Calculated properties

Q: What does a dielectric-dependent hybrid with spin–orbit coupling give for the interface of NaSbO3 with BiGaO3, (001) orientation, at the in-plane lattice constant of CaTiO3?
A: The hole barrier from the first layer into the second is -1.92 eV, the computed first layer's gap is 3.93 eV and the computed second layer's gap is 3.49 eV.

Task: estimate the r²SCAN+rVV10 with HSE06 band edges result for P-3m1 MgBr2(0001) on a P-3m1 AgScSe2(10-10) substrate.
Answer: valence offset (film less substrate) -2.25 eV and conduction offset (film less substrate) 1.86 eV

Q: What does r²SCAN+rVV10 give for a P4_2/mnm SnO2(100)/P4_2/mnm CoF2(100) junction?
A: The work of separation is 2.54 J/m², the shortest distance across is 1.93 Å and the interface dipole is 0.0567 eV.

Q: What does r²SCAN+rVV10 with HSE06 band edges give for Pna21 ZnSiN2(010) on F-43m ZnS(110)?
A: The valence offset (film less substrate) is -0.802 eV and the conduction offset (film less substrate) is 0.673 eV.

Q: What does r2SCAN give for beta-molybdenum monoboride?
A: The magnetic moment is 0.00 μB per atom.

Q: What does r²SCAN+rVV10 with HSE06 band edges give for Pbca PdS2(001) covered by Pm-3m CoAl(100) (remark: this method failed a lab check: a barrier's change between two metals on one substrate)?
A: The electron barrier is 0.286 eV and the hole barrier is 0.620 eV.

Task: estimate the r²SCAN+rVV10 with HSE06 band edges result for P4_12_12 SiO2(101) covered by Fm-3m Cu(111), lattice match 2 (remark: this method failed a lab check: a barrier's change between two metals on one substrate).
Answer: electron barrier 3.23 eV and hole barrier 4.33 eV
When Cu on SiO2 (amorphous) is measured, the Schottky barrier for electrons is 3.8 eV (film, SiO2 electron affinity taken as 0.9 eV, C-V).

Task: estimate the HSE06 with spin–orbit coupling result for the interface of InGaN (In fraction 0.375) with InGaN (In fraction 0.125), (10−10) orientation, at the in-plane lattice constant of In0.375Ga0.625N (remark: this method failed a lab check: barrier for holes).
Answer: hole barrier from the first layer into the second -0.0221 eV

Q: What does r²SCAN+rVV10 give for a Pnma Ru4Si3(001)/Fm-3m CaS(100) junction (remark: this method failed a lab check: work of separation)?
A: The work of separation is 1.48 J/m².

Task: estimate the r²SCAN+rVV10 result for a P4/mmm BaNb7O9(001)/I4/mcm CuAl2(110) junction.
Answer: work of separation 1.40 J/m², shortest distance across 1.82 Å and contact potential -3.42 eV

Task: estimate the a learned potential, on a structure that it relaxed and DFT didn't result for rhombohedral KInO2 in R-3m, no. 166 (partner: Ag(001)).
Answer: work of adhesion to Ag(001) by a learned potential, on a structure that it relaxed and DFT didn't 0.53 J/m²

Q: What does r2SCAN give for monoclinic Ge2Si2O7 in C2/c, no. 15?
A: The bulk modulus is 27 GPa.